Computed values

PdRhCo3 (Cmmm) by BEEF-vdW (remark: doubtful: it includes the strain energy of another functional's geometry) => enthalpy of mixing ΔH_mix from the I4/mmm end members Rh₂Co₃ and Pd₂Co₃ 24.45 meV per atom